DFT results

When YAlO3 (#155) (-2% (0001) biaxial strain) is calculated with PBEsol, the theoretical min. direct gap is 4.788 eV.
When ScYO3 (#161) (-1.5% uniaxial deformation along [0001]) is calculated with PET-MAD-S 1.6 (machine-learned potential), the E_strain is 1.414 meV atom⁻¹ and the uniaxial tensile stress (negative in compression) is -2.383 GPa.
When In3P2As (#44) is calculated with PBEsol+D3, the lowest Γ-point phonon frequency excluding acoustic modes (imaginary reported as negative) is 53.46 cm-1.
We ran PBEsol on TiCo6Ge6 (#191) (-3% (0001) biaxial strain) and found that its theoretical band gap is 0.00 eV.
When Li2NbSbO6 (#146) (R3 chemical order, 46% hetero-pairs) is calculated with LDA, the average volume per atom is 10.8 A^3/atom.
When tetragonal perovskite SrTaNO2 is calculated with PBEsol, the lattice parameter along the a axis is 5.595 Å, the unit cell dimension c is 8.201 Å, the volumetric mass density is 8.139 g/cm3, the ⟨d_NN⟩ is 2.138 Å, the minimum first-shell coordination distance d_min of Ta is 2.019 Å and the distance from tantalum to the furthest atom in its first coordination sphere is 2.050 Å. Measurements on it find a = 5.702, c = 8.054 Å (tetragonal perovskite).
We ran vdW-DF-C09 on a nanosheet of CuI2 and found that its lowest Γ-point phonon frequency excluding acoustic modes (imaginary reported as negative) is 48.58 cm-1.
We ran PET-MAD-S 1.6 (machine-learned potential) on Na2LiClBr2 (#156) and found that its heat of formation is -1.94 eV atom⁻¹.
When LaOs4P12 (#204) (fixed LaOs4As12 cell) is calculated with PBE, the ⟨d_NN⟩ is 2.539 Å and the average P-site bond length (4 nearest neighbors) is 2.523 Å.
When In3SbP2 (#119) (-1% (110) biaxial strain) is calculated with PBE, the lattice parameter along the a axis is 4.398 Å, the unit cell dimension c is 18.21 Å, the volumetric mass density is 4.979 g/cm3, the ⟨d_NN⟩ is 2.643 Å, the minimum first-shell coordination distance d_min of P is 2.610 Å and the distance from phosphorus to the furthest atom in its first coordination sphere is 2.613 Å.
When Ge4SSe3 (#6) (+3.6% (001) biaxial strain) is calculated with rSCAN, the directionally averaged hole effective mass (harmonic mean) is 0.623 m₀.
When Na2CaSnO4 (C2/m) (-0.8% biaxial strain in the (010) plane) is calculated with HSE06@PBE, the theoretical band gap is 3.85 eV.
We ran HSE06@PBE on Al4PSb3 (P-4m2) (+1.5% shear strain between [001] and [110]) and found that its theoretical band gap is 1.38 eV.
We ran PBEsol on ThIn4C4 (#87) and found that its incompressibility is 127 GPa.
We ran PBEsol on VWCN (#25) (fixed TaWCN cell) and found that its DOS within ~0.2 eV of E_F is 0.158 states/eV per atom and its mean carrier speed at the Fermi energy is 2.876 10⁵ m/s.
When Pd3PtNiSi5 (#99) (fixed Co3PtNiSi5 cell) is calculated with PBE, the DOS within ~0.2 eV of E_F is 0.291 states/eV per atom.